crystal  system  method  remark  result
Hf0.5Zr0.5O2 in the polar orthorhombic Pca2_1 phase  (101) film at 0% biaxial strain, one quasi-random Hf16Zr16O64 cell  GGA-PBEsol  not checked against measurements  direction-averaged clamped-strain static permittivity 24.2; out-of-plane static dielectric constant at fixed strain 23.0; direction-averaged optical permittivity 5.33; static relative permittivity ε_r along the long axis a at constant strain 21.2; ε_b at fixed strain (static) 26.8; low-frequency dielectric constant along [001], the polar axis, at constant strain 24.6
La/P co-substituted Pca2₁ Hf0.5Zr0.5O2 (La on 6.25% of cation sites, P on 6.25% of cation sites)  stress-free, one quasi-random Hf14Zr14La2P2O64 cell  r²SCAN  the polar phase is strongly distorted; a more distorted form of the stress-free polar phase is lower; linear only in small fields  direction-averaged clamped-strain static permittivity 35.7; static relative permittivity ε_r along the long axis a at constant strain 21.6; ε_b at fixed strain (static) 32.6; low-frequency dielectric constant along [001], the polar axis, at constant strain 52.9
tetragonal (P42/nmc) HfO2 co-doped with Gd on 12.5% and Ce on 6.25% of the cation sites, with compensating vacancies on 3.12% of the O sites  stress-free, one quasi-random Hf26Gd4Ce2O62 cell  LDA  the same calculation in r2SCAN+rVV10 missed its lab check; the tetragonal cell is distorted, and is tetragonal only on average  direction-averaged clamped-strain static permittivity 30.1; smallest principal component of the clamped static dielectric tensor 25.9; intermediate principal component of the static permittivity tensor (clamped) 27.9; highest principal static relative permittivity at constant strain 36.5
tetragonal (P42/nmc) HfO2 with La on 6.25% of the cation sites and compensating vacancies on 1.56% of the O sites  clamped to the polar phase's (111) plane at -1% biaxial strain, in its own lowest orientation, one quasi-random Hf30La2O63 cell  LDA  the same calculation in r2SCAN+rVV10 missed its lab check; the tetragonal cell is distorted, and is tetragonal only on average  direction-averaged clamped-strain static permittivity 33.5; out-of-plane static permittivity at fixed strain, fourfold axis about 55° from the film normal 39.2; smallest principal component of the clamped static dielectric tensor 23.9; intermediate principal component of the static permittivity tensor (clamped) 29.9; highest principal static relative permittivity at constant strain 46.8